Computed values

the gas-phase protolysis Zn(C2H5)2 + (CH3)2NNH2 → Zn(CH3N(CH3)NH)(C2H5) + C2H6 by ωB97X-D3(BJ) → entropy of reaction at 298 K and 1 bar -17.1 J/(mol K), zero-point vibrational energy contribution to the heat of reaction -2.3 kJ mol⁻¹
Al6Re (space group No. 63) by PBEsol + Boltzmann transport (remark: the same calculation in r2SCAN missed its lab check) → ρph along the a axis at 673 K 189 micro-ohm cm, electrical resistivity due to phonon scattering at 673 K, current along b 89.7 micro-ohm cm, ρph along the c axis at 673 K 97.5 micro-ohm cm, direction-averaged phonon-limited resistivity at 673 K 112 micro-ohm cm